First-principles data

KLi2F3 (I4/mmm) (on the lattice of RbLi2F3) was studied in DFT-PBEsol, where its frequency of the lowest Γ-point optical mode (negative values denote imaginary frequencies) equals 74.23 cm⁻¹, its average high-frequency dielectric constant equals 2.044, its long-wavelength index of refraction (isotropic average) equals 1.430 and its ne − no equals -0.001. Ti6ZnTe2 (P-62m) was studied in DFT-PBEsol, where its frequency of the lowest Γ-point optical mode (negative values denote imaginary frequencies) equals 91.45 cm⁻¹. Within DFT-PBEsol, rhombohedral RbNaO (R-3m) (remark: doubtful: it relaxed to a cell whose proportions differ from the given one's by over 8%) is found to have a frequency of the lowest Γ-point optical mode (negative values denote imaginary frequencies) of 54.56 cm⁻¹, an average κL at 300 K of 2.335 W m-1 K-1, a κL perpendicular to c at 300 K of 3.420 W m-1 K-1, a mean phonon thermal conductivity κph at 300 K, excluding phonon-isotope scattering of 2.338 W m-1 K-1, an average high-frequency dielectric constant of 4.987 and a long-wavelength index of refraction (isotropic average) of 2.233. Within MACE-MPA-0 (machine-learned potential), tetragonal Ru3Zn (P4/mmm) is found to have a frequency of the lowest Γ-point optical mode (negative values denote imaginary frequencies) of 129.8 cm⁻¹.